Calculated properties

## clean Pt(111) surface, surface Pt atom (bonded to 9 Pt, and to C and Mo of the adsorbate; 0.1 Å above the adsorbate-free surface's top heavy atom; one of 2 alike) beside reacted Mo(CO)6 (split into C5MoO5 (on Pt) and CO (on Pt)), coverage 0.94 per nm²
r2SCAN+rVV10 results
remark: other products may be lower
smallest bonded Pt–Pt distance: 2.69 Å
max. Pt-Pt bond distance: 2.99 Å
platinum–carbon bond distance to the adsorbate: 2.35 Å
platinum–molybdenum bond distance to the adsorbate: 2.63 Å